crystal, symmetry, system, functional, volume [Å³/atom]
Y₄N₃, "R3̄m, #166", -, PET-OMat-S (machine-learned potential), 17.4
Cu₃Pb, "R3̄m, #166", -, PBEsol, 15.2
In₂Al₄As₅Bi, "P3m1, #156", -0.75% biaxial strain in the (0001) plane, AM05, 25.8
Mo₄Pd₄AgAu₃, "C2, #5", -, PET-OMat-S (machine-learned potential), 15.9
NbMoIr₆, "P6̄m2, #187", +2.4% uniaxial strain along [1-100], PBEsol, 14.6
MnRuBr6, C2/m, -1.6% biaxial strain in the (010) plane, rev-vdW-DF2, 25.6
LaZn₃Al, "I4mm, #107", at 2 GPa, PBEsol, 18.8
In3P2As, Immm, -, GFN1-xTB (tight binding), 19.7